Simulation summary

According to r2SCAN+rVV10, a (01$\bar{1}$2)-oriented surface of potassium magnesium fluoride (K$_{4}$MgF$_{6}$) (space group R$\bar{3}$c) has a specific surface energy of 0.58 J m⁻².